Pt3In5 (C2/m); DFT-r2SCAN; average volume per atom: 20.8 Å³/atom
MnFeVSb2(PO4)6 (P1, #1); r2SCAN+U; theoretical density: 3.64 g cm⁻³; energy relative to competing phases: 40 meV per atom
CsNdIr4Si4 (P4mm, #99); DFT-r2SCAN; average volume per atom: 20.9 Å³/atom
AgCd2InS4 (P2/m); HSE06+D3; magnetic moment per atom: 0.00 μ_B/atom
Lu7AgGe4O20 (C2/c, #15); DFT-r2SCAN; magnetic moment per atom: 0.00 μ_B/atom
coesite (silicon dioxide) (C2/c, #15), N_O center; the study of a defect (r2SCAN, along one configuration coordinate); HR factor of the defect: 11.9; acceptor-related photoluminescence bandwidth (room temperature): 0.84 eV
Pd20In4B3 (P-3m1, #164); DFT-r2SCAN; rigidity modulus: 49 GPa; Young's modulus of elasticity: 134 GPa
GaAl2Se3 (P-3, #147); r2SCAN+D4; heat of formation: -0.78 eV atom⁻¹
TbNi2Sb2 (P4/nmm, #129); DFT-r2SCAN; heat of formation: -0.62 eV atom⁻¹
Hf5Ta2TlPbB10 (P3m1, #156); DFT-r2SCAN; heat of formation: -0.79 eV atom⁻¹
TiSeS (Pnma, #62); r2SCAN+rVV10; average volume per atom: 21.2 Å³/atom
Y2Cu5Be2Al3 (C2/m, #12); r2SCAN, quasi-harmonic to first order; direction-averaged linear expansion coefficient αL(300 K) computed with the r2SCAN functional: 12.4 10⁻⁶/K; linear thermal expansivity α averaged from 300 K to 1000 K using the r2SCAN meta-GGA: 13.4 10⁻⁶/K; mode-averaged Grüneisen parameter at room temperature calculated with the r²SCAN functional: 1.61; (∂P/∂T)_V at room temperature (r2SCAN): 4.05 MPa/K
vanadium(II) phosphate (P2_1/c, #14); DFT-HSE06; heat of formation: -2.52 eV atom⁻¹
Co16Al14SiB (Cm, #8); DFT-r2SCAN; average volume per atom: 11.1 Å³/atom
ordered ZnTe0.75Se0.25 (P-43m, #215); r2SCAN+rVV10 (remark: no self-trapped carrier was found); self-trapping energy of the hole polaron: 0.00 eV
ScHfOs2 (Fm-3m, #225), (3 1 1) face; DFT-PBEsol; work function φ: 3.60 eV